{"formula": "InTe3", "sg": "No. 63", "xc": "r²SCAN+rVV10", "modulus of rigidity [GPa]": 15, "modulus of elasticity in tension [GPa]": 39}
{"formula": "Al3Fe2Si", "sg": "No. 227", "xc": "r2SCAN", "modulus of rigidity [GPa]": 94, "modulus of elasticity in tension [GPa]": 229}
{"formula": "GaSiTa3", "sg": "No. 65", "xc": "r2SCAN", "modulus of rigidity [GPa]": 127, "modulus of elasticity in tension [GPa]": 319}
{"formula": "CaF5Ti", "sg": "No. 15", "xc": "r2SCAN", "modulus of rigidity [GPa]": 31, "modulus of elasticity in tension [GPa]": 82}
{"formula": "STa6", "sg": "No. 15", "xc": "r2SCAN", "modulus of rigidity [GPa]": 82, "modulus of elasticity in tension [GPa]": 217}
{"formula": "AsKPt", "sg": "No. 198", "xc": "r2SCAN", "modulus of rigidity [GPa]": 20, "modulus of elasticity in tension [GPa]": 53}
{"formula": "GaO6SbTi", "sg": "No. 102", "xc": "r2SCAN", "modulus of rigidity [GPa]": 113, "modulus of elasticity in tension [GPa]": 291}
{"formula": "AsPdSe", "sg": "No. 198", "xc": "r2SCAN", "modulus of rigidity [GPa]": 39, "modulus of elasticity in tension [GPa]": 104}
{"formula": "In4Sb3Se", "sg": "No. 121", "xc": "r²SCAN+rVV10", "modulus of rigidity [GPa]": 10, "modulus of elasticity in tension [GPa]": 28}
{"formula": "CaNi3ZnAl", "sg": "P-6m2", "xc": "r2SCAN", "modulus of rigidity [GPa]": 64, "modulus of elasticity in tension [GPa]": 162}
{"formula": "GaN2Y", "sg": "No. 33", "xc": "r2SCAN", "modulus of rigidity [GPa]": 46, "modulus of elasticity in tension [GPa]": 126}
{"formula": "Ag20Au15Ti", "sg": "No. 25", "xc": "PBEsol", "modulus of rigidity [GPa]": 33, "modulus of elasticity in tension [GPa]": 93}
{"formula": "TbCu4Ag", "sg": "F-43m", "xc": "r2SCAN", "modulus of rigidity [GPa]": 43, "modulus of elasticity in tension [GPa]": 115}
{"formula": "Ti5FeSb2", "sg": "I4/mcm", "xc": "r2SCAN", "modulus of rigidity [GPa]": 60, "modulus of elasticity in tension [GPa]": 155}
{"formula": "P2Ru3Sc3Si", "sg": "No. 189", "xc": "r2SCAN", "modulus of rigidity [GPa]": 107, "modulus of elasticity in tension [GPa]": 268}
{"formula": "Al2Ca5O14Si3", "sg": "No. 1", "xc": "r2SCAN", "modulus of rigidity [GPa]": 37, "modulus of elasticity in tension [GPa]": 94}
{"formula": "Al3O2Sc9", "sg": "No. 164", "xc": "r2SCAN", "modulus of rigidity [GPa]": 58, "modulus of elasticity in tension [GPa]": 143}
{"formula": "BRh3Sm", "sg": "No. 221", "xc": "r2SCAN", "modulus of rigidity [GPa]": 87, "modulus of elasticity in tension [GPa]": 227}
{"formula": "Ni7Sc3Si4", "sg": "No. 12", "xc": "r2SCAN", "modulus of rigidity [GPa]": 77, "modulus of elasticity in tension [GPa]": 200}
{"formula": "CGaTi3", "sg": "No. 63", "xc": "PBEsol", "modulus of rigidity [GPa]": 111, "modulus of elasticity in tension [GPa]": 270}
{"formula": "Rb2CuF5", "sg": "P4/mmm", "xc": "r2SCAN", "modulus of rigidity [GPa]": 17, "modulus of elasticity in tension [GPa]": 43}
{"formula": "C8Hf15N8Ta", "sg": "No. 1", "xc": "LDA", "modulus of rigidity [GPa]": 204, "modulus of elasticity in tension [GPa]": 495}
{"formula": "CsSc3Te4", "sg": "No. 194", "xc": "r2SCAN", "modulus of rigidity [GPa]": 23, "modulus of elasticity in tension [GPa]": 59}
{"formula": "O7Pt2Sc2", "sg": "No. 227", "xc": "r2SCAN", "modulus of rigidity [GPa]": 116, "modulus of elasticity in tension [GPa]": 297}
{"formula": "Co5Fe2Ni5", "sg": "No. 12", "xc": "r2SCAN", "modulus of rigidity [GPa]": 85, "modulus of elasticity in tension [GPa]": 226}
{"formula": "AgCdTe3Tl", "sg": "No. 8", "xc": "r²SCAN+rVV10", "modulus of rigidity [GPa]": 12, "modulus of elasticity in tension [GPa]": 33}
{"formula": "BDyRu2", "sg": "No. 62", "xc": "r2SCAN", "modulus of rigidity [GPa]": 88, "modulus of elasticity in tension [GPa]": 226}
{"formula": "Mo3CoB3", "sg": "Cmcm", "xc": "r2SCAN", "modulus of rigidity [GPa]": 208, "modulus of elasticity in tension [GPa]": 516}
{"formula": "hcp Mg", "sg": "P63/mmc", "xc": "r2SCAN", "modulus of rigidity [GPa]": 22, "modulus of elasticity in tension [GPa]": 55, "measured": "shear modulus = 17.7 GPa (hexagonal), Young's modulus = 45 GPa (hcp, 298 K)"}
{"formula": "Ba2Nb5O9", "sg": "No. 123", "xc": "r2SCAN", "modulus of rigidity [GPa]": 116, "modulus of elasticity in tension [GPa]": 289}
{"formula": "LiBa3Ir2O9", "sg": "P63/mmc", "xc": "r2SCAN", "modulus of rigidity [GPa]": 40, "modulus of elasticity in tension [GPa]": 104}
{"formula": "As8CuGe7Te20", "sg": "No. 1", "xc": "r²SCAN+rVV10", "modulus of rigidity [GPa]": 13, "modulus of elasticity in tension [GPa]": 35}